{"compound": "TaSi", "space_group": "P213", "method": "DFT (PBEsol)", "compression modulus [GPa]": 206}
{"compound": "Zr5S2Se6Te2", "space_group": "P3m1", "method": "rVV10", "volume per atom [Å^3/atom]": 26.5}
{"compound": "orthorhombic Zn3PbS2Se2", "space_group": "Cmm2", "method": "OFR2", "average electron effective mass [m_e]": 0.29}
{"compound": "tetragonal Zn3RuFe2", "space_group": "P4/mmm", "method": "SevenNet-l3i5 (machine-learned potential)", "remark": "doubtful: it relaxed to a cell whose proportions differ from the given one's by over 8%", "C11 [GPa]": 157.1, "C12 [GPa]": 189.1, "C13 [GPa]": 141.7, "C33 [GPa]": 329.4, "C44 [GPa]": 71.72}
{"compound": "Cd2PtAg", "space_group": "P4/mmm", "system": "on the lattice of Mg2PtAg", "method": "LAK", "DOS within ~0.2 eV of EF [states/eV per atom]": 0.289, "Fermi velocity averaged over the Fermi surface [10⁵ m/s]": 10.80}
{"compound": "monoclinic W4Nb2TaTi", "space_group": "C2/m", "method": "DFT (PBEsol)", "room-temperature resistivity [uOhm cm]": 14.8}
{"compound": "monoclinic HgCdBeS3", "space_group": "Cm", "method": "PBEsol+D3", "hole conductivity effective mass (directional harmonic mean) [m_e]": 0.319}
{"compound": "cubic GaAuTi", "space_group": "F-43m", "system": "-1.2% biaxial strain in the (001) plane", "method": "TPSSh", "calculated Eg^dir [eV]": 1.195}